clean anatase TiO2(101), C atom (bonded to 3 H and Al; one of 2 alike) of intact adsorbed AlMe3, surface concentration Γ = 0.86 nm⁻² by PBEsol ΔSCF on r2SCAN+rVV10 geometries (remark: its lab check passed, but had no case like this) -> BE(C 1s) relative to E_vac of the surface prior to adsorption (single-line experimental calibration) 288.10 eV
clean Ir(111) surface, C atom (bonded to N and 3 C) of intact adsorbed tBuNH2, surface concentration Γ = 0.98 nm⁻² by PBEsol ΔSCF on r2SCAN+rVV10 geometries (remark: its lab check passed, but had no case like this) -> binding energy of the C 1s photoemission line (zero at the Fermi level, calibrated using one measured line) 286.13 eV
non-crystalline Al2O3 carrying 7.2 OH per nm² of surface, C atom (in a molecule with no bond to the surface; bonded to O and Ru; one of 3 alike) of intact adsorbed tricarbonyl(2,3-dimethylbutadiene)ruthenium, surface concentration Γ = 0.90 nm⁻² by HSE06 ΔSCF on r2SCAN+rVV10 geometries (remark: its lab check passed, but had no case like this; one small patch, and a learned potential made the glass; the surface is metastable, as it has a lower form) -> BE(C 1s) relative to E_vac of the surface prior to adsorption (single-line experimental calibration) 293.30 eV
bare TiN(100) surface, C atom (bonded to 3 H and N; one of 8 alike) of intact adsorbed Sn(NMe2)4, surface concentration Γ = 0.86 nm⁻² by r2SCAN ΔSCF on r2SCAN+rVV10 geometries (remark: its lab check passed, but had no case like this; at best metastable, as a reacted form is lower; the hole is probably overscreened in this small cell) -> binding energy of the C 1s photoemission line (zero at the Fermi level, calibrated using one measured line) 286.74 eV
fluorinated (-111) surface of monoclinic HfO2 with 18.3 F atoms per nm², C atom (bonded to 3 H and N; one of 3 alike) of intact adsorbed NMe3, surface concentration Γ = 0.76 nm⁻² by HSE06 ΔSCF on r2SCAN+rVV10 geometries (remark: its lab check passed, but had no case like this; the surface is metastable, as it has a lower form; a bond of the surface opens) -> BE(C 1s) relative to E_vac of the surface prior to adsorption (single-line experimental calibration) 292.12 eV
bare Ru(0001), C atom (bonded to O and 3 C) of intact adsorbed tBuOH, coverage 0.99 per nm² by RPBE ΔSCF on r2SCAN+rVV10 geometries (remark: its lab check passed, but had no case like this) -> binding energy of the C 1s photoemission line (zero at the Fermi level, calibrated using one measured line) 286.78 eV
α-cristobalite SiO2 (101) with a trimethylsiloxy grafting density of 2.4 nm⁻² and a surface OH density of 2.4 nm⁻², C atom (in a molecule with no bond to the surface; bonded to H, C and N; one of 2 alike) of intact adsorbed 1,3-dimethylimidazol-2-ylidene, surface concentration Γ = 0.61 nm⁻² by r2SCAN ΔSCF on r2SCAN+rVV10 geometries (remark: its lab check passed, but had no case like this; one of several forms of this termination) -> BE(C 1s) relative to E_vac of the surface prior to adsorption (single-line experimental calibration) 290.98 eV
amorphous InGaZnO4 with 6.9 OH per nm², C atom (in C2H7GaNO; bonded to 3 H and N; one of 2 alike) of the adsorbed product of the step O-Ga(NMe2)2* + H2O → O-Ga(NMe2)(OH)* + HNMe2 (earlier: Ga(NMe2)3 monomer binds at O-H and loses NMe2 as HNMe2), coverage 0.86 per nm² by r2SCAN ΔSCF on r2SCAN+rVV10 geometries (remark: its lab check passed, but had no case like this; one small patch, and a learned potential made the glass; the surface is metastable, as it has a lower form; the product may have lower forms) -> BE(C 1s) relative to E_vac of the surface prior to adsorption (single-line experimental calibration) 290.90 eV
amorphous Si3N4 slab terminated by NH2 (4.3 nm⁻²) and NH (4.3 nm⁻²), C atom (in a molecule with no bond to the surface; bonded to H and 2 C; one of 5 alike) of intact adsorbed aniline, surface concentration Γ = 0.86 nm⁻² by HSE06 ΔSCF on r2SCAN+rVV10 geometries (remark: its lab check passed, but had no case like this; one small patch, and a learned potential made the glass; the surface is metastable, as it has a lower form) -> BE(C 1s) relative to E_vac of the surface prior to adsorption (single-line experimental calibration) 288.65 eV
O(2×1)/Mo(110) with threefold-hollow adsorption at θ_O = 0.5, C atom (in C9H21O3Ti; bonded to 3 H and C; one of 6 alike) of reacted Ti(OiPr)4 (split into C9H21O3Ti (on Mo and O) and C3H7O (on Mo)), surface concentration Γ = 0.55 nm⁻² by RPBE ΔSCF on r2SCAN+rVV10 geometries (remark: its lab check passed, but had no case like this; other products may be lower) -> binding energy of the C 1s photoemission line (zero at the Fermi level, calibrated using one measured line) 284.73 eV
clean Pt(111) surface, C atom (in C2H5Al; bonded to 2 H, C and Al) of reacted AlEt3 (split into C2H5Al (on Pt) and 2 × C2H5 (on Pt)), surface concentration Γ = 0.94 nm⁻² by r2SCAN ΔSCF on r2SCAN+rVV10 geometries (remark: its lab check passed, but had no case like this; other products may be lower) -> binding energy of the C 1s photoemission line (zero at the Fermi level, calibrated using one measured line) 283.32 eV
pristine (-111) facet of m-ZrO2, C atom (in C2H6ClSi; bonded to 3 H and Si; one of 2 alike) of reacted SiMe2Cl2 (split into C2H6ClSi (on O and Zr) and Cl (on Zr)), surface concentration Γ = 0.75 nm⁻² by r2SCAN ΔSCF on r2SCAN+rVV10 geometries (remark: its lab check passed, but had no case like this; other products may be lower) -> BE(C 1s) relative to E_vac of the surface prior to adsorption (single-line experimental calibration) 289.59 eV
bare Ge(100), with buckled dimers (p(2×2)), C atom (in C5O5W; bonded to O and W; one of 5 alike) of reacted W(CO)6 (split into C5O5W (on Ge) and CO (on Ge)), coverage 0.78 per nm² by HSE06 ΔSCF on r2SCAN+rVV10 geometries (remark: its lab check passed, but had no case like this; other products may be lower; less sure, as electrons probably drifted into a level that the hole pulls down) -> BE(C 1s) relative to E_vac of the surface prior to adsorption (single-line experimental calibration) 291.41 eV
clean Pd(111) surface, C atom (bonded to 3 H and N; one of 6 alike) of intact adsorbed HfCp(NMe2)3, surface concentration Γ = 0.95 nm⁻² by r2SCAN ΔSCF on r2SCAN+rVV10 geometries (remark: its lab check passed, but had no case like this) -> binding energy of the C 1s photoemission line (zero at the Fermi level, calibrated using one measured line) 285.36 eV
(0001)-oriented hexagonal La2O3 with a hydroxylated surface carrying 10.0 OH sites per nm², C atom (in C2H3O2; bonded to 2 O and C) of reacted acetic acid (split into C2H3O2 (on La) and H (on O)), surface concentration Γ = 0.83 nm⁻² by PBEsol ΔSCF on r2SCAN+rVV10 geometries (remark: its lab check passed, but had no case like this; one of several forms of this termination; the surface is metastable, as it has a lower form; other products may be lower; a little less sure, as it converged slowly) -> BE(C 1s) relative to E_vac of the surface prior to adsorption (single-line experimental calibration) 292.31 eV
non-crystalline Ta2O5 carrying 4.7 OH per nm² of surface, C atom (in C9H21O3Ti; bonded to 3 H and C; one of 6 alike) of the adsorbed product of the step O-H* + Ti(OiPr)4 → O-Ti(OiPr)3* + iPrOH, surface concentration Γ = 0.79 nm⁻² by r2SCAN ΔSCF on r2SCAN+rVV10 geometries (remark: its lab check passed, but had no case like this; one small patch, and a learned potential made the glass; the surface is metastable, as it has a lower form; the product may have lower forms) -> BE(C 1s) relative to E_vac of the surface prior to adsorption (single-line experimental calibration) 289.45 eV